We ran HSE06 hybrid DFT on Al5In3N4P4 (space group Cm) (remark: doubtful: it includes the strain energy of another functional's geometry) and found that its ΔH_mix relative to In2NP (Pmc21) and Al2NP (Pmc21) is 85.31 meV per atom.